intermetallic TiCo₂Al₃ (P-3m1, No. 164) by MACE-MPA-0 (machine-learned potential) (remark: without LO-TO splitting) → maximum zone-center phonon frequency (no LO-TO splitting) 312 1/cm